Computed values

Ga4NP2As (#8), -1.5% uniaxial strain along [001] by HSE12 -> calculated bandgap 0.82 eV
V4Ta5 (#139) by r2SCAN -> ΔE_f 0.03 eV atom⁻¹
Sn5Se2Te3 (Immm) by r2SCAN -> ρ 6.216 g/cm3, average nearest-neighbor distance 3.062 Å, length of lattice vector a 4.402 Å, cell length b 6.257 Å, unit cell dimension c 22.00 Å, mean distance between the tin site and the 6 closest atoms 3.119 Å
PdNb2Se6 (#12) by vdW-DF-cx -> calculated bandgap 0.00 eV
PbCd2S3 (P3m1), on the lattice of PbCd2Se3 by PBEsol0 -> calculated lowest direct band-gap energy E_dir 2.460 eV
Ta2Ir5RuAl4 (I4/mmm) by r2SCAN -> calculated bandgap 0.00 eV
RuNiCuAl (#99) by vdW-DF-cx (remark: doubtful: it includes the strain energy of another functional's geometry) -> ΔE_f -0.08 eV atom⁻¹
Ni2Cu3 (Immm), +1% biaxial strain in the (100) plane by HSE06 -> calculated bandgap 0.00 eV
Ir2RhCo4Ni (#123) by PBEsol -> length of lattice vector a 3.639 Å, unit cell dimension c 7.034 Å, ρ 13.94 g/cm3, average nearest-neighbor distance 2.522 Å
Cu2Co7Ni (#156), at 20 GPa by r2SCAN -> near-Fermi-level density of states (DOS, window half-width ≈ 0.2 eV) 0.587 states/eV per atom, spin polarization near the Fermi level -56.88 %, largest single-site spin moment (m_max) 1.726 μB
Zr2Co2Ni (#71), -1.6% biaxial strain in the (001) plane by PBEsol -> mean atomic volume 14.4 Å³/atom
C2H7N3Se2 (#2) by LDA -> effective mass of electrons 1.97 mₑ